Calculated properties

Task: estimate the HSE06 result for Ag2CdSiSe4 [I-42m].
Answer: calculated smallest valence-to-conduction band gap at the same k-point 1.440 eV

Q: What does rVV10 give for B2Cl3I3 [P-6]?
A: The formation energy is -0.73 eV/atom.

Q: What does BEEF-vdW give for SbTe₂ [C2/m]?
A: The formation energy is -0.05 eV/atom.

Q: What does r2SCAN give for CuNiGe₃O₈ [Cm] (remark: without LO-TO splitting)?
A: The highest optical phonon frequency at Γ is 747 cm⁻¹.

Q: What does optPBE-vdW give for SrAu₂Zn [R3̄m]?
A: The Debye temperature ΘD from the average sound velocity is 172.8 K.

Task: estimate the PET-OMat-S (machine-learned potential) result for Ni₄GaAl₃ [P4/mmm].
Answer: minimum optical phonon frequency ω_min at the Γ point (imaginary modes negative) 104.3 cm⁻¹

Q: What does SCAN give for Al5As4Sb [I-4]?
A: The calculated smallest valence-to-conduction band gap at the same k-point is 2.018 eV.

Q: What does r2SCAN give for ZrAl3-type Pd3In [I4/mmm] (-1% biaxial strain in the (100) plane)?
A: The c is 15.15 Å, the ρ_calc is 11.37 g/cm³, the mean nearest-neighbour distance is 2.768 Å, the shortest In nearest-neighbour distance is 2.764 Å, the longest In–X distance (X = first-shell neighbor) is 2.893 Å and the lattice strain Δd/d0 of the (100) planes is 1.215 %.

Task: estimate the HSE06 result for RuPb2 [I4/mcm] (at 4.5 GPa) (remark: without LO-TO splitting).
Answer: highest optical phonon frequency at Γ 206 cm⁻¹

Q: What does optB88-vdW give for Cs₂AgAuTe₂ [P6̄m2] (remark: without LO-TO splitting)?
A: The highest optical phonon frequency at Γ is 133 cm⁻¹.

Task: estimate the r2SCAN+D3(BJ) result for In₂BiSbSe₄Te₂ [Cm] (remark: without LO-TO splitting).
Answer: highest optical phonon frequency at Γ 189 cm⁻¹

Task: estimate the PBEsol result for β-ZrSi (remark: without LO-TO splitting).
Answer: highest optical phonon frequency at Γ 406 cm⁻¹

Task: estimate the LDA result for TiTaAl₂ [Pmmm].
Answer: formation energy -0.34 eV/atom

Q: What does vdW-DF give for Cs2Li2SeTe [P4mm]?
A: The calculated smallest valence-to-conduction band gap at the same k-point is 2.321 eV.

Q: What does M06 give for LiYSe₂ [P3̄m1]?
A: The calculated band-gap energy is 3.19 eV.

Task: estimate the B3PW91 result for In₅GaN₆ [P3m1].
Answer: calculated band-gap energy 1.19 eV

Task: estimate the r2SCAN result for HfPt₂Ga [P6₃/mmc] (ε_biax = +0.75% in the (112̄0) plane).
Answer: minimum optical phonon frequency ω_min at the Γ point (imaginary modes negative) 60.72 cm⁻¹

Q: What does PBEsol give for KAgZn3S4 [Cm]?
A: The electron effective mass m* is 0.20 m_e.

Q: What does QSGW give for Sc2InGaO6 [P-3m1] (at 6 GPa)?
A: The calculated band-gap energy is 5.18 eV.

Q: What does PBEsol give for NbPtCu [P-6m2]?
A: The minimum optical phonon frequency ω_min at the Γ point (imaginary modes negative) is 80.51 cm⁻¹, the basal-plane ρe-ph at 300 K is 22.82 μΩ cm, the c-axis ρe-ph at 300 K is 19.70 μΩ cm, the electron-phonon coupling strength λ is 0.689 and the electronic mean free path at T = 300 K is 4.054 nm.

Q: What does PBEsol give for K2YO6I [Fm-3m]?
A: The minimum optical phonon frequency ω_min at the Γ point (imaginary modes negative) is 101.6 cm⁻¹, the mean clamped-ion dielectric constant is 3.723, the n_avg (long-wavelength limit, mean over directions) is 1.929 and the optical birefringence (extraordinary minus ordinary) is 0.000.

Q: What does vdW-DF2 give for Au₂CuSbSe₄ [I4̄2m]?
A: The formation energy is 0.04 eV/atom.

Q: What does HSE12s give for Ga₄AlP₂BiSb₂ [Cm]?
A: The calculated band-gap energy is 0.83 eV.

Task: estimate the MACE-MPA-0 (machine-learned potential) result for wurtzite CdS [P6₃mc] (ε_biax = +1.5% in the (112̄0) plane).
Answer: strain-induced change in total energy 2.686 meV per atom and mean in-plane stress σ∥ (positive = tensile) 1.111 GPa